Calculated properties

Ag3Cu4 (R3, No. 146), neutral Ag-site vacancy (VAg), 28-atom cell, Ag-rich | GGA-PBEsol | formation energy 0.95 eV